DFT results

TiSi$_{2}$ (Strukturbericht C54), (101) twin boundary, Cl on Si site (Si replaced by the solute 2.0 Å from the plane of the boundary, one solute every 0.80 nm², axes a, b, c in order of increasing length) was studied in r2SCAN (remark: not checked against measurements), where its segregation energy from a substitutional site in bulk TiSi2 (negative if bound) equals 0.35 eV.